First-principles data

crystal	functional	result
NV⁻ in diamond, 1.1% ¹³C	our DFT code (PBE, 216 sites) and PyCCE	isotropic ¹³C hyperfine coupling constant A_iso at C1 119 MHz; nuclear-spin quantum memories per color center 0.386; T2* (Ramsey) 1.53 µs; Hahn-echo coherence time T_2 0.901 ms
NV⁻ in 3C-SiC with side Sn and back Sn, 2% ¹³C and 2.5% ²⁹Si	VASP (HSE06) and PyCCE	isotropic ¹³C hyperfine coupling constant A_iso at C1 134 MHz; nuclear-spin quantum memories per color center 0.387; T2* (Ramsey) 2.28 µs
ClV⁺ in 3C-SiC with back Sn+Sn+Sn at (−2, −2, −2)% strain, 3.32% ¹³C and 0.5% ²⁹Si	VASP (PBE) and PyCCE	isotropic ¹³C hyperfine coupling constant A_iso at C1 53.3 MHz; nuclear-spin quantum memories per color center 0.404; T2* (Ramsey) 1.58 µs